- Gd8Lu4Al17Si3O45N3 (space group P1): an estimate of Ce³⁺'s light (r2SCAN+U ΔSCF and a learned potential's force constants) estimated FWHM of each of the two Ce³⁺ emission bands at 300 K 260 meV